{"compound": "monoclinic ZrO2", "space_group": "P21/c", "system": "Sr on Zr's site next to a vacancy of O, charge +1, spin 1/2, on the O site with 3 Zr at a mean 2.09 Å, about C1 symmetry, nucleus: Zr with 7 O at 2.03 to 2.26 Å, 2.17 Å from the atom with the most spin", "method": "r2SCAN on HSE06 geometries", "remark": "this charge is never the stable one; the isotropic part is numerically unsure by about 3 MHz; the isotropic part lacks core polarization; in a test radical the isotropic part was over 25% off the all-electron value", "a_iso(⁹¹Zr) [MHz]": -0.45}